DFT results

crystal	space group	case	method	remark	result
calcium magnesium antimonide (CaMg2Sb2)	P-3m1, no. 164	(0001) face	r2SCAN meta-GGA	on (0001), next to Mg and Sb	r2SCAN H2(g) dissociative chemisorption barrier 1.827 eV; transition-state (TS) energy for H2 splitting at the r2SCAN level 1.83 eV; r2SCAN final-state (FS) energy of H2 split into neighbouring adsorbates 1.19 eV
ordered ZnSn0.5Si0.5P2(100) surface	I-4, no. 82	-	r2SCAN meta-GGA	on (100), nearest to Zn	r2SCAN H2(g) dissociative chemisorption barrier 0.658 eV; transition-state (TS) energy for H2 splitting at the r2SCAN level 0.66 eV
cadmium zinc telluride (Cd2ZnTe3)	Cc, no. 9	(010) face	r2SCAN meta-GGA	on (010), next to Te and Zn	r2SCAN H2(g) dissociative chemisorption barrier 1.233 eV; r2SCAN final-state (FS) energy of H2 split into neighbouring adsorbates 1.12 eV; transition-state (TS) energy for H2 splitting at the r2SCAN level 1.23 eV
titanium zinc oxide (Ti3ZnO)	Pm-3m, no. 221	(100) face	r2SCAN meta-GGA	on the Ti2O side of (100), with the saddle 0.13 eV below the gas	r2SCAN H2(g) dissociative chemisorption barrier 0 eV
A15 Ta3Sb(211) surface	-	-	r2SCAN meta-GGA	on (211), with the saddle 0.45 eV below the gas	r2SCAN H2(g) dissociative chemisorption barrier 0 eV
Ga3AlP4	P-43m	(100) surface	r2SCAN meta-GGA	on (100), next to Ga and P	r2SCAN H2(g) dissociative chemisorption barrier 0.572 eV; r2SCAN final-state (FS) energy of H2 split into neighbouring adsorbates -0.56 eV; transition-state (TS) energy for H2 splitting at the r2SCAN level 0.57 eV
hafnium aluminum carbide (Hf2Al4C5)	R-3m, no. 166	(0001) face	r2SCAN meta-GGA	on (0001), next to Al and C	r2SCAN H2(g) dissociative chemisorption barrier 0.824 eV; r2SCAN final-state (FS) energy of H2 split into neighbouring adsorbates 0.35 eV; transition-state (TS) energy for H2 splitting at the r2SCAN level 0.82 eV
Sc3SiSe2(010) surface	Immm, no. 71	-	r2SCAN meta-GGA	on (010), next to Sc and Si	r2SCAN H2(g) dissociative chemisorption barrier 0.557 eV; r²SCAN barrier height ΔE‡ for dissociating adsorbed H2 0.74 eV; transition-state (TS) energy for H2 splitting at the r2SCAN level 0.56 eV; r2SCAN final-state (FS) energy of H2 split into neighbouring adsorbates 0.49 eV